Calculated properties

MgSc$_{3}$O [Pmmm, orthorhombic]
functional: r2SCAN
energy of formation: -1.30 eV/atom